DFT results

hybrid DFT (HSE06) gives a random substitutional alloy of Mg(TaxBi1−x)2O6 (x = 0.25) (space group P4_2/mnm) a calculated bandgap bowing coefficient b of 1.19 eV.
r2SCAN with HSE06 band edges gives the point defect C_{P} in SrP2 (space group P2_1/c) (site 4e at 0.16 0.69 0.33) a donor level (0/1+) above Ev of 0.18 eV, a donor level (0/1+) below Ec of 1.26 eV, an acceptor level (1−/0) above Ev of 0.87 eV and an acceptor level (1−/0) below Ec of 0.58 eV.
r2SCAN+rVV10 with HSE06 band edges gives Al on Mg's site in MgZn2Te3 (space group Cc) (in the growth that favours it most) a formation energy ΔEf with the Fermi level at the center of the bandgap of 0.18 eV.
r2SCAN with HSE06 band edges gives the point defect O_{i} in yttrium scandate (space group P6_3cm) (in the growth that favours it most) a formation energy ΔEf with the Fermi level at the center of the bandgap of 1.21 eV.